{"formula": "ScCmGe2O7", "sg": "C2, No. 5", "xc": "r²SCAN", "electron effective mass me* at 19° to [10−1] [m_e]": 0.40, "effective electron mass m*e (∥ [101]) [m_e]": 0.45, "electron effective mass along b [m_e]": 0.46}
{"formula": "YPt6Al", "sg": "P4/mmm, No. 123", "xc": "r²SCAN", "C11 [GPa]": 274, "C12 [GPa]": 178, "C13 [GPa]": 177, "C33 [GPa]": 286, "C44 [GPa]": 95.5, "C66 [GPa]": 85.6}